Calculated properties

Cd2Zn3STe4 (R3m), (11-20) surface, 4.3 Å film | DFT-PBEsol | electron affinity χ: 3.24 eV
(1 0 0)-oriented V9W surface (#11), 14.0 Å film | DFT-PBEsol | density of states within about 0.2 eV of the Fermi energy: 1.401 states/eV per atom